First-principles data

cyclo[CH(O)CH2CH2CHCHCH2CH2CH]* + * → cyclo[CCH2CH2CH(O)CHCH2CH2CH]* + H* over Ru(0001)
functional: optB88-vdW//rev-vdW-DF2
remark: the same calculation in rev-vdW-DF2 missed its lab check
energy barrier for the surface reaction from the adsorbed initial state: 0.18 eV